## TiWCP (space group R3m), Cl substituting for P, 1 in 7
DFT (PBEsol) results
a-axis length: 3.140 Å
cell length c: 17.67 Å
average bond length at the dopant site (6 nearest neighbors): 2.665 Å
per-atom volume change ΔV/V0: 1.022 %

## C15 Zn2Zr, point defect In(Zn), 1 in every 16 substituted
DFT (r2SCAN) results
a-axis length: 7.396 Å
average bond length at the dopant site (6 nearest neighbors): 2.701 Å
per-atom volume change ΔV/V0: 2.212 %

## HfVTe4 (space group P2/m)
rev-vdW-DF2 results
a-axis length: 6.552 Å
unit cell dimension b: 3.791 Å
cell length c: 6.613 Å
ρ: 7.481 g/cc
average nearest-neighbor distance ⟨dNN⟩: 2.771 Å
lattice parameter β (conventional cell): 90.16 deg

## Ni2B (space group I4/mcm), point defect O(B), 1 in every 8 substituted
DFT (PBEsol) results
a-axis length: 4.923 Å
cell length c: 4.270 Å
average bond length at the dopant site (10 nearest neighbors): 2.199 Å
per-atom volume change ΔV/V0: 1.580 %

## Ga3AlS6 (space group Cm)
DFT (PBE) results
a-axis length: 15.59 Å
unit cell dimension b: 3.672 Å
cell length c: 7.093 Å
ρ: 3.597 g/cc
average nearest-neighbor distance ⟨dNN⟩: 2.340 Å
lattice parameter β (conventional cell): 103.0 deg

## MoNaSO (space group R3m)
DFT (PBEsol) results
a-axis length: 3.055 Å
cell length c: 19.88 Å
ρ: 5.178 g/cc
average nearest-neighbor distance ⟨dNN⟩: 2.268 Å
minimum nearest-neighbour distance: 2.212 Å

## Mo4S7Se (space group P3m1)
PBE+D3(BJ) results
a-axis length: 3.165 Å
cell length c: 24.34 Å

## Zn2HgCd3S6 (space group Cm), point defect In(Cd) (site 2 of 3), 1 in every 9 substituted
DFT (r2SCAN) results
a-axis length: 15.01 Å
unit cell dimension b: 4.030 Å
cell length c: 9.766 Å
average bond length at the dopant site (4 nearest neighbors): 2.491 Å
per-atom volume change ΔV/V0: 0.998 %

## wurtzite AlAs
DFT (r2SCAN) results
a-axis length: 4.005 Å
cell length c: 6.588 Å

## Al2InPAs2 (space group Cm)
DFT (PBEsol) results
a-axis length: 13.45 Å
unit cell dimension b: 4.052 Å
cell length c: 5.739 Å
ρ: 4.100 g/cc
average nearest-neighbor distance ⟨dNN⟩: 2.434 Å
lattice parameter β (conventional cell): 115.1 deg

## Zr3Hf3N4O6 (space group Cm), point defect C(N) (site 4 of 4), 1 in every 8 substituted
DFT (PBE) results
a-axis length: 10.61 Å
unit cell dimension b: 4.083 Å
cell length c: 10.65 Å
average bond length at the dopant site (4 nearest neighbors): 2.183 Å
per-atom volume change ΔV/V0: 0.620 %

## ScGeSbTe4 (space group R3m)
rev-vdW-DF2 results
a-axis length: 4.184 Å
cell length c: 41.51 Å